Computed values

compound, space group, system, theory, local spin population from Voronoi analysis [electrons]
monoclinic hafnium oxide, #14, "substitutional Nb impurity at the Hf site next to a substitutional Mg impurity at the Hf site, charge -2, spin 1/2, about C1 symmetry, nucleus: Hf with 7 O at 2.06 to 2.27 Å, 3.28 Å from the atom with the most spin", DFT-HSE06, 0.000